Calculated properties

With rev-vdW-DF2//r2SCAN+rVV10, we obtain for the ligand transfer F* + Ga(CH3)3 → CH3* + GaF(CH3)2, which hands CH3 to a top Si atom (originally bonded to 3 O and 1 F) on a-SiO2 surface, F surface density 4.1 nm⁻² (1.45 nm^2 surface supercell) (remark: not checked against measurements; one patch of a glass that a learned potential made; the surface is metastable, as it has a lower form) a pre-reaction adsorption energy, negative for a bound state of -0.51 eV, a reaction energy ΔE = E(separated products) − E(separated reactants) of -0.03 eV, an energy change from the separated reactants to the products as adsorbed, desorption not included of -0.47 eV and an energy change on desorption of the gaseous product of 0.45 eV.
With r2SCAN+rVV10, we obtain for the etch step (*N)3SiF + CF4(g) → (*N)2SiF2 + *N(CF3) (CF4 breaking the Si-N back bond) on a-Si3N4 with coverages of 4.3 nm⁻² for F and 4.3 nm⁻² for NH (Si site with initial bond lengths Si-F 1.58 Å and Si-N 1.73, 1.77, 1.80 Å, breaking the 1.73 Å bond, 1.16 nm² cell) (remark: not checked against measurements; one patch of a glass that a learned potential made; one site of one small amorphous model; the surface is metastable, as it has a lower form) a pre-reaction adsorption energy (negative = favorable) of -0.31 eV and an energy of reaction from isolated reactants to product at the most favorable site sampled of -0.99 eV.
Calculations on the etch step (*Si)2(*SiCl)CCl + HCl(g) → (*Si)2CHCl + *SiCl2 (HCl breaking the C-Si dimer bond; C in place of the reacting Si atom) on (2×1) Si(100) with one chlorine atom chemisorbed on each atom of the surface dimers (supercell cross-section 1.18 nm²) with HSE06-D3(BJ)//r2SCAN+rVV10 with a ωB97M-V cluster correction (remark: not checked against measurements) yield a pre-reaction adsorption energy (negative = favorable) of -0.15 eV and an energy of reaction (infinitely separated reactants to product) of -1.41 eV.
With rev-vdW-DF2//r2SCAN+rVV10, we obtain for the reaction GeH3Cl(g) → GeH3* + Cl* (dissociative adsorption; GeH3 goes to the Ge rest atom and Cl to the Ge adatom) at an adatom and the nearest rest atom (bare Ge and bare Ge) on clean Ge(111)-2×2 with adatoms (1.66 nm² cell) (remark: not checked against measurements) an adsorption energy prior to reaction, negative for binding of -0.35 eV and an E_rxn (product vs. separated reactants) of -1.15 eV.